r²SCAN+rVV10 predicts that a shorted capacitor of polar (Pca21) Hf0.5Zr0.5O2 (001) between Co-ended CoSi2(001) electrodes (8 cation planes thick, ordered alloy, fluorite-type CoSi2 strained to fit the film, abrupt single-domain model, polarization counted from cubic fluorite, polarized from bottom to top, with one O moved from the film's outermost layer into the electrode at the bottom interface, one per 53 Å², neutral cell, planes counted from the interface that the polarization points away from) (remark: not checked against measurements; the electrode is strained by up to 5.1%) has a ΔE<sub>band</sub> relative to E<sub>F</sub> at cation plane no. 1 (defective − defect-free) of -0.13 eV, a ΔE<sub>band</sub> relative to E<sub>F</sub> at cation plane no. 2 (defective − defect-free) of -0.27 eV, a ΔE<sub>band</sub> relative to E<sub>F</sub> at cation plane no. 3 (defective − defect-free) of -0.28 eV, a ΔE<sub>band</sub> relative to E<sub>F</sub> at cation plane no. 4 (defective − defect-free) of -0.20 eV, a ΔE<sub>band</sub> relative to E<sub>F</sub> at cation plane no. 5 (defective − defect-free) of -0.15 eV and a ΔE<sub>band</sub> relative to E<sub>F</sub> at cation plane no. 6 (defective − defect-free) of -0.09 eV.
r²SCAN+rVV10 predicts that a shorted capacitor of polar (Pca21) Hf0.5Zr0.5O2 (001) between Mo(110) electrodes (8 cation planes thick, ordered alloy, bcc Mo strained to fit the film, abrupt single-domain model, polarization counted from cubic fluorite, polarized from bottom to top, with one O vacancy between cation planes 5 and 6 from the bottom, on a site that is fourfold in the bulk, one per 79 Å², neutral cell, planes counted from the interface that the polarization points away from) (remark: not checked against measurements) has a ΔE<sub>band</sub> relative to E<sub>F</sub> at cation plane no. 1 (defective − defect-free) of 0.00 eV, a ΔE<sub>band</sub> relative to E<sub>F</sub> at cation plane no. 2 (defective − defect-free) of 0.00 eV, a ΔE<sub>band</sub> relative to E<sub>F</sub> at cation plane no. 3 (defective − defect-free) of 0.00 eV, a ΔE<sub>band</sub> relative to E<sub>F</sub> at cation plane no. 4 (defective − defect-free) of 0.00 eV, a ΔE<sub>band</sub> relative to E<sub>F</sub> at cation plane no. 5 (defective − defect-free) of 0.09 eV and a ΔE<sub>band</sub> relative to E<sub>F</sub> at cation plane no. 6 (defective − defect-free) of 0.11 eV.
r²SCAN+rVV10 predicts that a zero-bias junction of FE Hf<sub>0.5</sub>Zr<sub>0.5</sub>O<sub>2</sub>(001) (Pca2_1) with Ti-terminated TiN(111) on both sides (8 cation planes thick, ordered alloy, rock-salt TiN strained to fit the film, abrupt single-domain model, polarization counted from cubic fluorite, polarized from bottom to top, with one O vacancy in the outermost layer at the top interface, one per 79 Å², neutral cell, planes counted from the interface that the polarization points away from) (remark: not checked against measurements; the film became distorted at an interface) has a ΔE<sub>band</sub> relative to E<sub>F</sub> at cation plane no. 1 (defective − defect-free) of -0.01 eV, a ΔE<sub>band</sub> relative to E<sub>F</sub> at cation plane no. 2 (defective − defect-free) of -0.01 eV, a ΔE<sub>band</sub> relative to E<sub>F</sub> at cation plane no. 3 (defective − defect-free) of -0.01 eV, a ΔE<sub>band</sub> relative to E<sub>F</sub> at cation plane no. 4 (defective − defect-free) of -0.01 eV, a ΔE<sub>band</sub> relative to E<sub>F</sub> at cation plane no. 5 (defective − defect-free) of 0.00 eV and a ΔE<sub>band</sub> relative to E<sub>F</sub> at cation plane no. 6 (defective − defect-free) of 0.01 eV.
r²SCAN+rVV10 predicts that a shorted FeCAP made of (001)-oriented Pca21 Hf<sub>0.5</sub>Zr<sub>0.5</sub>O<sub>2</sub> and Pt(111) electrodes (8 cation planes thick, ordered alloy, fcc Pt strained to fit the film, abrupt single-domain model, polarization counted from cubic fluorite, polarized from bottom to top, with one O moved from the film's outermost layer into the electrode at the top interface, one per 53 Å², neutral cell, planes counted from the interface that the polarization points away from) (remark: not checked against measurements; the electrode is strained by up to 5.7%) has a ΔE<sub>band</sub> relative to E<sub>F</sub> at cation plane no. 1 (defective − defect-free) of -0.10 eV, a ΔE<sub>band</sub> relative to E<sub>F</sub> at cation plane no. 2 (defective − defect-free) of -0.16 eV, a ΔE<sub>band</sub> relative to E<sub>F</sub> at cation plane no. 3 (defective − defect-free) of -0.23 eV, a ΔE<sub>band</sub> relative to E<sub>F</sub> at cation plane no. 4 (defective − defect-free) of -0.30 eV, a ΔE<sub>band</sub> relative to E<sub>F</sub> at cation plane no. 5 (defective − defect-free) of -0.37 eV and a ΔE<sub>band</sub> relative to E<sub>F</sub> at cation plane no. 6 (defective − defect-free) of -0.42 eV.